Simulation summary

3-layer MoS2 with AbA BcB CbC stacking, stacking listed bottom to top, anions in uppercase | HSE06 on r2SCAN+rVV10 geometries (remark: not checked against measurements) | change in average atomic-site electrostatic potential from layer 1 to layer 2 (numbered from the bottom up): -43.9 mV | change in average atomic-site electrostatic potential from layer 2 to layer 3 (numbered from the bottom up): -7.1 mV
4-layer MoSe2 with AbA CaC BcB CbC stacking, stacking listed bottom to top, anions in uppercase | rev-vdW-DF2 (remark: not checked against measurements) | change in average atomic-site electrostatic potential from layer 1 to layer 2 (numbered from the bottom up): 63.6 mV | change in average atomic-site electrostatic potential from layer 2 to layer 3 (numbered from the bottom up): 53.3 mV | change in average atomic-site electrostatic potential from layer 3 to layer 4 (numbered from the bottom up): -9.2 mV
van der Waals stack of 6 WS2 monolayers arranged as AbA/BcB/AbA/BcB/AbA/BcB, stacking listed bottom to top, anions in uppercase | HSE06 on r2SCAN+rVV10 geometries (remark: not checked against measurements) | change in average atomic-site electrostatic potential from layer 1 to layer 2 (numbered from the bottom up): -41.0 mV | change in average atomic-site electrostatic potential from layer 2 to layer 3 (numbered from the bottom up): 48.9 mV | change in average atomic-site electrostatic potential from layer 3 to layer 4 (numbered from the bottom up): -48.8 mV | change in average atomic-site electrostatic potential from layer 4 to layer 5 (numbered from the bottom up): 48.4 mV | change in average atomic-site electrostatic potential from layer 5 to layer 6 (numbered from the bottom up): -54.0 mV
AbA BaB AbA BaB polytype of 4-layer WSe2, stacking listed bottom to top, anions in uppercase | r2SCAN+rVV10 (remark: not checked against measurements) | change in average atomic-site electrostatic potential from layer 1 to layer 2 (numbered from the bottom up): 7.3 mV | upward e⁻ transfer (layer 1 → layer 2): -0.09 ×10¹² cm⁻² | change in average atomic-site electrostatic potential from layer 2 to layer 3 (numbered from the bottom up): 0.0 mV | upward e⁻ transfer (layer 2 → layer 3): 0.00 ×10¹² cm⁻² | change in average atomic-site electrostatic potential from layer 3 to layer 4 (numbered from the bottom up): -7.3 mV | upward e⁻ transfer (layer 3 → layer 4): 0.09 ×10¹² cm⁻²
4-layer stack of H-MoTe2 in AbA BcB AbA BaB stacking, stacking listed bottom to top, anions in uppercase | r2SCAN+rVV10 (remark: not checked against measurements) | change in average atomic-site electrostatic potential from layer 1 to layer 2 (numbered from the bottom up): -41.8 mV | upward e⁻ transfer (layer 1 → layer 2): 1.44 ×10¹² cm⁻² | change in average atomic-site electrostatic potential from layer 2 to layer 3 (numbered from the bottom up): 48.7 mV | upward e⁻ transfer (layer 2 → layer 3): -1.58 ×10¹² cm⁻² | change in average atomic-site electrostatic potential from layer 3 to layer 4 (numbered from the bottom up): -5.4 mV | upward e⁻ transfer (layer 3 → layer 4): 0.09 ×10¹² cm⁻²
a 5-layer stack of GaSe in AbbA BccB CaaC AbbA BccB stacking, sites lettered from the bottom, anions in capitals | rev-vdW-DF2 (remark: not checked against measurements) | change in average atomic-site electrostatic potential from layer 1 to layer 2 (numbered from the bottom up): -12.0 mV | change in average atomic-site electrostatic potential from layer 2 to layer 3 (numbered from the bottom up): -22.0 mV | change in average atomic-site electrostatic potential from layer 3 to layer 4 (numbered from the bottom up): -24.7 mV | change in average atomic-site electrostatic potential from layer 4 to layer 5 (numbered from the bottom up): -36.0 mV
a 5-layer stack of BN in Ab Ba Ac Cb Bc stacking, sites lettered from the bottom, anions in capitals | r2SCAN+rVV10 (remark: not checked against measurements) | change in average atomic-site electrostatic potential from layer 1 to layer 2 (numbered from the bottom up): 27.0 mV | upward e⁻ transfer (layer 1 → layer 2): -0.15 ×10¹² cm⁻² | change in average atomic-site electrostatic potential from layer 2 to layer 3 (numbered from the bottom up): 123.2 mV | upward e⁻ transfer (layer 2 → layer 3): -3.23 ×10¹² cm⁻² | change in average atomic-site electrostatic potential from layer 3 to layer 4 (numbered from the bottom up): 121.5 mV | upward e⁻ transfer (layer 3 → layer 4): -3.22 ×10¹² cm⁻²
5-layer stack of InSe in AbbA CaaC AbbA CaaC AbbA stacking, stacking listed bottom to top, anions in uppercase | HSE06 on r2SCAN+rVV10 geometries (remark: not checked against measurements) | change in average atomic-site electrostatic potential from layer 1 to layer 2 (numbered from the bottom up): 13.7 mV | change in average atomic-site electrostatic potential from layer 2 to layer 3 (numbered from the bottom up): 0.5 mV | change in average atomic-site electrostatic potential from layer 3 to layer 4 (numbered from the bottom up): -0.5 mV | change in average atomic-site electrostatic potential from layer 4 to layer 5 (numbered from the bottom up): -13.7 mV
3-layer stack of MoSi2N4 in AbBcBbA CaAbAaC AbBcBbA stacking, stacking listed bottom to top, anions in uppercase | optB86b-vdW (remark: not checked against measurements) | change in average atomic-site electrostatic potential from layer 1 to layer 2 (numbered from the bottom up): -130.2 mV | change in average atomic-site electrostatic potential from layer 2 to layer 3 (numbered from the bottom up): 130.2 mV
stack of α-In2Se3-type Ga2Se3 (fourfold side up), α-In2Se3-type Ga2Se3 (fourfold side down) and α-In2Se3-type Ga2Se3 (fourfold side down) (bottom to top) in AcBbA BcCaB CaAbC stacking, stacking listed bottom to top, anions in uppercase | DFT-LDA (remark: not checked against measurements; rough, as the gap is nearly or fully closed) | change in average atomic-site electrostatic potential from layer 1 to layer 2 (numbered from the bottom up): 85.7 mV | change in average atomic-site electrostatic potential from layer 2 to layer 3 (numbered from the bottom up): -896.0 mV
5-layer stack of GaS in AbbA CaaC AbbA CaaC AbbA stacking, stacking listed bottom to top, anions in uppercase | r2SCAN+rVV10 (remark: not checked against measurements) | change in average atomic-site electrostatic potential from layer 1 to layer 2 (numbered from the bottom up): 16.9 mV | upward e⁻ transfer (layer 1 → layer 2): -0.54 ×10¹² cm⁻² | change in average atomic-site electrostatic potential from layer 2 to layer 3 (numbered from the bottom up): -10.8 mV | upward e⁻ transfer (layer 2 → layer 3): 0.54 ×10¹² cm⁻² | change in average atomic-site electrostatic potential from layer 3 to layer 4 (numbered from the bottom up): 10.8 mV | upward e⁻ transfer (layer 3 → layer 4): -0.54 ×10¹² cm⁻²